According to TASK, a Ge dangling bond (backed by two Si and one Ge) with added OH near the interface of SiO2 on relaxed Si0.5Ge0.5(001) (0.5 Å into the Si0.5Ge0.5 from interface 2) (remark: one site in one model; one charge is only metastable; a lower structure may be missing; the passivant doesn't stay bonded at the defect; the defect moves or rebonds away from this site; its rebonding leaves an atom further out short of a bond; the same calculation in HSE06 missed its lab check) has a Fermi level position above the Si0.5Ge0.5 VBM where the stable charge state changes between 0 and -2 of 1.13 eV.